First-principles data

HSE06 + spin-orbit coupling run on C14H26N2O12Zn (P-1), electron carriers (remark: The electrons are so heavy that they may hop rather than move in bands, which the calculation assumes) finished: thermoelectric power at 600 K and a carrier density of 1e+18 cm⁻³ = -729 μV K⁻¹, thermoelectric power at 600 K and a carrier density of 1e+19 cm⁻³ = -530 μV K⁻¹, thermoelectric power at 600 K and a carrier density of 1e+20 cm⁻³ = -330 μV K⁻¹, thermoelectric power at 600 K and a carrier density of 1e+21 cm⁻³ = -116 μV K⁻¹
r2SCAN+U run on InCrVF6 (P312), at 300 K finished: intragrain lattice thermal conductivity along a for a grain size of 100 nm = 1.7 W/(m K), lattice thermal conductivity along the b axis within a single 100 nm grain = 1.7 W/(m K), c-axis lattice thermal conductivity of a single 100 nm grain = 0.50 W/(m K)
DFT-HSE06 run on PrCoAl4 (Pmma), holes finished: maximum S²σ/τ at 300 K = 1.7 ×10¹⁰ W/(m K² s), maximum S²σ/τ at 600 K = 5.1 ×10¹⁰ W/(m K² s), maximum S²σ/τ at 900 K = 8.1 ×10¹⁰ W/(m K² s)
r2SCAN+rVV10 run on CsEr2Ag3Te5 (Cmcm), at 300 K finished: phonon thermal conductivity = 0.72 W/(m K), lattice contribution to thermal conductivity in the isotopically pure limit = 0.72 W/(m K), lattice thermal conductivity at a grain size of 100 nm = 0.56 W/(m K), phononic thermal diffusivity = 0.54 mm²/s, ρc_v = 1.33 MJ/(m³ K), heat-capacity-weighted anharmonic phonon linewidth as a percentage of frequency = 5.6
DFT-r2SCAN run on strontium lutetium oxide (Fd-3m) finished: Sr-projected ⟨ω_ph⟩ = 154 cm-1, Lu-projected ⟨ω_ph⟩ = 135 cm-1, O-projected ⟨ω_ph⟩ = 398 cm-1
r2SCAN+rVV10 run on Hg4Se3S (Pmn21) finished: formation energy from the elements = -0.22 eV/atom
DFT-r2SCAN run on scheelite-type HfSiO4 (I41/a) finished: SOC-corrected cohesive energy = 7.05 eV/atom
r2SCAN+U run on Sr2MnHfO6 (I4/m), absolute temperature 300 K finished: intragrain lattice thermal conductivity along a for a grain size of 100 nm = 3.7 W/(m K), lattice thermal conductivity along the b axis within a single 100 nm grain = 3.7 W/(m K), c-axis lattice thermal conductivity of a single 100 nm grain = 4.0 W/(m K)